Calculated properties

Within r2SCAN-D4//ωB97X-D3(BJ), the gas-phase DEA channel GaCl2(OH) + e⁻ → GaCl2⁻ + OH (remark: not checked against measurements) is found to have a thermodynamic threshold energy at 0 K of 1.14 eV.
Within r2SCAN+rVV10, the 180° domain wall parallel to (10-10) in Al0.917Sc0.083N (wurtzite, P6_3mc) (IDB* zigzag wall, one random alloy configuration, 216-site supercell) (remark: not checked against measurements) is found to have a domain wall formation energy per unit area of 214 mJ/m² and a mean domain-wall motion barrier (rigid planar wall, one step) of 512 mJ/m².
HfO2 with the tetragonal P42/nmc structure (lattice-matched to the polar phase's (001) plane under -2% biaxial strain, in its own preferred orientation by energy) was studied in r2SCAN+rVV10, where its effective coordination number of Hf equals 6.5, its mean interatomic distance from Hf to its bonded neighbors equals 2.131 angstrom, its effective coordination number of O equals 3.3 and its mean interatomic distance from O to its bonded neighbors equals 2.131 angstrom.
one Mo atom on free-standing monolayer 1H-MoTe2 with one Mo vacancy (at the site where it adsorbs) was studied in r2SCAN+rVV10 (remark: this method missed its lab check), where its magnitude of z relative to the sheet midplane equals 2.84 angstrom.
Cu at a substitutional site (Cu_C) in cubic diamond (carbon) (spin state with total moment 2 μB for defect charge -1 and 1 μB for defect charge -2) was studied in r²SCAN (remark: such values missed their lab check), where its 0 K emission peak width (FWHM) for capture of a VBM hole by the -2 charge state equals 0.19 eV.
The Ga vacancy adjacent to F at an interstitial site (V_Ga–F_i) in wurtzite gallium mononitride (charge -1, spin 1/2, about C1 symmetry, nucleus: N with 4 Ga at 1.94 to 1.96 Å, 2.93 Å from the atom with the most spin) was studied in r2SCAN on HSE06 geometries (remark: in a test radical the isotropic part was over 25% off the all-electron value), where its isotropic part of the nitrogen-14 hyperfine tensor equals 4.73 MHz and its b(¹⁴N) in A∥ = a + 2b equals 2.02 MHz.
Within RPBE on rescaled r2SCAN geometries, a freestanding 0.56-nm-thick (100)-oriented thin film of orthorhombic PtSi (platinum monosilicide) (#62) (8-atomic-layer slab, Si-terminated on both sides, unrelaxed spacing of 0.96 Å to the subsurface Pt layer) (remark: not checked against measurements) is found to have an energy per atom relative to the bulk crystal at 0 K of 0.427 eV atom⁻¹ and an energy relative to bulk, normalised to the nominal surface area (T = 0 K) of 1.24 J/m^2.
Within r²SCAN, a freestanding 1.13-nm-thick (110)-oriented thin film of tetragonal MoSi2 (moly disilicide) (#139) (5 monolayers, 300 K, transport along [1-1-1]) (remark: not checked against measurements) is found to have a ballistic Landauer conductance per width of 4.59 G₀/nm, a specific ballistic conductance Gb/A of 0.314 ×10¹⁵ S/m², a ratio of ballistic conductance per cross-sectional area to that of the bulk of 2.32 and a relative conductivity σ/σ_bulk (constant-τ approximation, same τ for both) of 1.53.
Within r²SCAN, a Zn atom (bonded to 4 O; 2.98 Å from the defect) (the lower in shift of 2 such) at an O vacancy (charge 0; the missing O was bonded to 2 In and 2 Zn; nearest metals In at 1.5 Å, Zn at 1.9 Å, In at 2.6 Å, Zn at 3.0 Å and Zn at 3.0 Å) in amorphous indium-zinc oxide (1:2 In:Zn) (remark: not checked against measurements; a learned potential made the glass; with the core hole its sign may differ) is found to have an initial-state Zn 1s binding energy relative to the average for zinc in the defect-free film of 0.55 eV and an initial-state Zn 1s core-level shift (CLS) from the same atom's binding energy in the pristine structure of 0.10 eV.
A Ga atom (with a share of the trapped electrons; neighbours O at 1.84, 1.92 and 1.94 Å; nearest metal Ga at 2.47 Å; 1.61 Å from the defect) at an O vacancy (charge 0; the missing O was bonded to 3 Ga; nearest metals Ga at 1.6 Å, Ga at 1.6 Å, Ga at 2.4 Å, Ga at 3.2 Å and Zn at 3.4 Å) in amorphous mixed oxide of indium, gallium and zinc in the atomic proportions 1:2:1 was studied in LAK ΔSCF on r2SCAN geometries (remark: not checked against measurements; a learned potential made the glass), where its ΔBE(Ga 2p) relative to the Ga mean in the defect-free film equals -0.37 eV.
Within r2SCAN on HSE06 geometries, Au on Si's site in beta-Si3N4 (P63/m) (charge -2, spin 1/2, about C1 symmetry, nucleus: Si with 4 N at 1.65 to 1.75 Å, 3.17 Å from the atom with the most spin) (remark: the isotropic part lacks core polarization) is found to have an isotropic hyperfine interaction with the ²⁹Si nucleus of 4.11 MHz and an axial component b of the ²⁹Si hyperfine tensor (A∥ = a + 2b) of -0.67 MHz.
Within ωB97M-V//ωB97X-D3(BJ), the gas-phase dissociative ionization e⁻ + GeMe3(SiCl3) → GeMe2(SiCl3)⁺ + CH3 + 2 e⁻ (remark: not checked against measurements) is found to have a thermodynamic threshold energy at 0 K of 10.17 eV.
Within PBE0-D3(BJ)/SMD//B3LYP-D4, the aqueous cleavage of the Si-C bond of Si(OH)3-CH2SiH3 (a cluster model of SiC or SiCO) by water (helped by NH3) (3 additional explicit water molecules, 1 M etchant, associative mechanism) (remark: this method missed its lab check) is found to have an effective activation Gibbs energy at 25 °C (maximum rise above the lowest preceding minimum, reactants included) of 131.9 kJ mol⁻¹ and a log10(k_Eyring/s⁻¹) per bond at 25 °C with 1 mol/L etchant of -10.3.
Within HISS, a vacancy of B in cubic BAs (F-43m) (net spin 1 μB at charge -2 and 0 μB at charge -3) (remark: such values missed their lab check) is found to have a Franck–Condon energy EFC in final charge state -2, from the ground-state geometry of initial charge state -3 of 0.14 eV, a Huang–Rhys S of the final charge state -2 after a vertical transition at the geometry of charge state -3 of 5.3, a ħΩ (charge -2, -2/-3 configuration coordinate) of 26 meV, a Franck–Condon energy EFC in final charge state -3, from the ground-state geometry of initial charge state -2 of 0.13 eV, a Huang–Rhys S of the final charge state -3 after a vertical transition at the geometry of charge state -2 of 5.1 and a ħΩ (charge -3, -2/-3 configuration coordinate) of 26 meV.
Within harmonic transition-state theory on RPBE//rev-vdW-DF2, the reaction SiHCl* → SiH* + Cl* on Ni-terminated δ-Ni2Si(100) (axes b < a < c) is found to have a log10 of the rate constant of the forward reaction in s⁻¹ at 200 °C of 8.6, a log10 of the rate constant of the forward reaction in s⁻¹ at 300 °C of 9.3, a log10 of the rate constant of the forward reaction in s⁻¹ at 400 °C of 9.8 and a log10 of the reverse reaction rate per site in s⁻¹ at unit coverages and 300 °C of 9.4.
Within B2GP-PLYP-D3(BJ)//ωB97X-D3(BJ), the gas-phase dissociative ionization e⁻ + SiMe2(SiH3) → SiMe(SiH3)⁺ + CH3 + 2 e⁻ (remark: not checked against measurements) is found to have a thermodynamic threshold energy at 0 K of 10.40 eV.
Within HSE06 on r2SCAN geometries, an O atom (bonded to 2 Ga and 1 Zn; 3.07 Å from the defect) at interstitial H (charge -1; as a hydroxyl; nearest metals Zn at 2.2 Å, Zn at 2.4 Å, Zn at 2.4 Å, Ga at 2.6 Å and In at 2.9 Å) in amorphous mixed oxide of indium, gallium and zinc in the atomic proportions 1:1:4 (remark: such values missed their lab check; a learned potential made the glass; it may ionize in a larger cell; metals trap two of the electrons, and in HSE06 such forms are almost never as stable as charge +1) is found to have a ¹⁷O C_Q of 4.79 MHz.
A metal with a share of the trapped electrons at an O vacancy (charge 0) in a-InGaZnO4 (low density, 5.53 g/cc) was studied in LAK on r2SCAN geometries (remark: such values missed their lab check, which had only other elements; a learned potential made the glass; some sites may ionize in a larger cell; some sites include a lasting rearrangement of the glass), where its ¹¹⁵In NMR quadrupolar coupling magnitude abs(C_Q), averaged over 25 In sites equals 275 MHz, its magnitude of the ¹¹⁵In NQCC C_Q, lowest of 25 In-occupied sites equals 93 MHz, its maximum magnitude of the ¹¹⁵In quadrupolar coupling constant C_Q over 25 In sites equals 437 MHz, its standard deviation (1σ) of the magnitude of the ¹¹⁵In quadrupolar coupling constant C_Q over 25 In sites equals 85 MHz, its average magnitude of C_Q = e²qQ/h for ¹¹⁵In over the 3 sites with In–O coordination number 3 equals 301 MHz and its average magnitude of C_Q = e²qQ/h for ¹¹⁵In over the 20 sites with In–O coordination number 4 equals 274 MHz.
A surface O atom (bonded to H and 3 Mg, and to Al of the adsorbate; 0.2 Å above the adsorbate-free surface's top heavy atom; one of 3 alike) beside intact adsorbed AlCl3 on hydroxylated MgO(111), with 13.1 bridging OH per nm² (coverage 1.09 per nm²) was studied in r2SCAN ΔSCF on r2SCAN+rVV10 geometries (remark: its lab check passed, but had no case like this), where its oxygen 1s ionisation energy referred to the adsorbate-free surface's vacuum level after calibration against a single measured line equals 534.65 eV, its O 1s relative binding energy (substrate line set to zero) equals 2.42 eV, its initial-state contribution to the O 1s core-level shift relative to the substrate peak equals 1.84 eV and its final-state contribution to the O 1s core-level shift relative to the substrate peak equals 0.58 eV.
Within transition-state theory on rev-vdW-DF2//r2SCAN+rVV10, MoOCl4 adsorbed on a full inhibitor layer of pyridine (bound by pyridine → C5H4N* + ½ H2; 4.7 per nm²) on bare W(110) surface (1.48 nm² slab cell, gas phase at 10 Pa) (remark: not checked against measurements; each molecule is taken to wait as the bound ion; the adsorbed precursor is ionized, so this holds only at about one per cell; with estimated vibrations) is found to have a base-10 logarithm of the equilibrium fractional coverage of the intact adsorbate at 400 °C, without reactions of 0.0.
Within GGA-PBEsol, a supported Mo_3 cluster on a single layer of MoS2 (lowest-energy geometry found, no chemical reaction with the support) (remark: the same calculation in r2SCAN+rVV10 missed its lab check; rests on an intact structure that is metastable against reacting with the surface; the flat form isn't level) is found to have an energy cost of splitting off one atom as an isolated adatom of 2.99 eV.
An O atom (neighbours Ga at 1.88 Å (which has 4 O), In at 2.12 Å (6 O), In at 2.25 Å (6 O); 1.91 Å from the defect) at an O vacancy (charge +1; the missing O was bonded to 1 In and 2 Ga; nearest metals Ga at 1.7 Å, Ga at 2.0 Å, In at 2.3 Å, In at 3.5 Å and In at 3.5 Å) in amorphous indium-gallium oxide (1:1 In:Ga) was studied in HSE06 on r2SCAN geometries (remark: a learned potential made the glass; this form is never the stable one in HSE06), where its s-projected atomic spin population (PAW sphere) equals 0.008 electrons and its p-orbital spin population in the atom's PAW sphere equals 0.076 electrons.
the gas-phase dissociative ionization e⁻ + 4-ClC6H4NH2 → C6H5ClN (SMILES [NH]c1ccc(Cl)cc1) + H⁺ + 2 e⁻ (parent molecule: 4-chloroaniline) was studied in CCSD(T)//ωB97X-D3(BJ), where its thermodynamic threshold energy at 0 K equals 17.47 eV.
Within HSE06-D3(BJ)//r2SCAN+rVV10, the reaction SiH4(g) + Cl* → H* + SiH3Cl(g) (exchange with a surface group; the two bonds swap partners) at a surface Si atom on Cl/Si(110) (lateral cell area of 1.25 nm²) (remark: not checked against measurements; includes the strain of a crowded layer) is found to have a transition-state energy relative to the adsorbed state of 2.23 eV, a ΔE‡ measured from the infinitely separated reactants of 2.03 eV, a reverse barrier from the adsorbed products of 2.74 eV and an energetic span δE, max(Ej − Ei) with state j after state i, desorption included of 2.23 eV.
Within r2SCAN-D4//ωB97X-D3(BJ), the gas-phase dissociation SnH2(NHMe2) → SnH2 + HNMe2 (remark: not checked against measurements) is found to have a 0 K bond dissociation energy of 1.12 eV.
SiCl3OCH(CH3)2 adsorbed on the (131) surface of C54-phase TiSi2 with mixed Si/Ti termination (lattice parameters a < b < c) was studied in detailed balance with unit sticking on optB88-vdW//rev-vdW-DF2 (remark: the same calculation in rev-vdW-DF2 missed its lab check on binding energies), where its log10(k_des/s⁻¹) at 200 °C equals 4.3, its log10(k_des/s⁻¹) at 300 °C equals 6.7 and its log10(k_des/s⁻¹) at 400 °C equals 8.3.
Within HSE06+rVV10 on r2SCAN+rVV10 geometries, one Fe atom on free-standing monolayer 1H-MoS2 with O substituting both S atoms of one column (remark: the same calculation in r2SCAN+rVV10 missed its lab check; a site away from the opening is lower) is found to have an E_ads at the most favorable site, referenced to the isolated atom, positive for binding of 1.21 eV and a relative energy of the deepest site (zero: adatom on pristine sheet) of -0.18 eV.
Within rev-vdW-DF2//r2SCAN+rVV10, the reaction SiMe3(NHSiMe3) → C6H18NSi2* + H* (by C-H scission, with the H going to the surface's N; SiMe3(NHSiMe3) = hexamethyldisilazane) on pristine (100) surface of TiN (slab cell with a surface area of 1.16 nm²) (remark: not checked against measurements) is found to have a reaction energy to the adsorbed products, relative to the separated reactants of 0.15 eV.
A surface Ir atom (bonded to O and 9 Ir, and to I of the adsorbate; 1.2 Å below the adsorbate-free surface's top heavy atom; one of 2 alike) beside reacted SiH2I2 (split into HISi (on Ir and O), OH (with O from the slab, with no bond to the surface) and I (on Ir)) on O-covered Ir(111) (0.25 ML, fcc sites, 2×2) (coverage 0.98 × 10¹⁴ cm⁻²) was studied in PBEsol ΔSCF on r2SCAN+rVV10 geometries (remark: its lab check passed, but had no case like this; other products may be lower), where its Ir 4f7/2 core-level binding energy relative to EF (calibrated against one experimental peak) equals 60.67 eV and its Ir 4f7/2 relative binding energy (substrate line set to zero) equals -0.14 eV.
Within r2SCAN + transition-state theory with a kT/h prefactor, a Si dangling bond (backed by three Si, a centre of the Pb family) near the interface of SiO2/Si(110) (0.9 Å into the Si from interface 1, total charge 0, reaction: Si• + H2O → Si-OH + H) (remark: one path at one site in one model; the bonds that change differ from those named; the released atom ends up bonded, not free; not checked against measurements) is found to have a log10(k_rev/s⁻¹) with zero-point energy correction at 125 °C of 2.0 and a log10(k_rev/s⁻¹) with zero-point energy correction at 400 °C of 6.7.
Within TASK on r2SCAN geometries, 3C-SiC (space group F-43m) doped with 1.5×10²¹ cm⁻³ P occupying 3.12% of the C sites (neutral dopants arranged periodically, fixed undoped r2SCAN cell, without spin-orbit interaction) (remark: not checked against measurements) is found to have a Fermi energy measured from the bottom of the conduction band for rigid filling of the undoped host bands with as many electrons of 0.688 eV and an electronic density of states at EF from the undoped band structure, rigidly filled with the same number of conduction electrons of 3.7e+21 per eV per cm³.
Within ωB97X-D3(BJ), the transition state of the gas-phase reaction Al(CH3CH(CH3)O)(CH3)2 + B(OH)(OSiH3)2 → Al(OB(OSiH3)2)(CH3CH(CH3)O)(CH3) + CH4 (singlet path; second reactant: a molecular model of boron's hydroxyl; surface modeled: silica) is found to have a magnitude of the imaginary vibrational frequency of 1276 1/cm, a length of the additional Al-H bond between the two reactants of 1.83 angstrom, an order of the additional aluminum-hydrogen bond between the two reacting species from Mayer analysis of 0.16 and a Hirshfeld fragment charge (first reactant) of 0.02 e.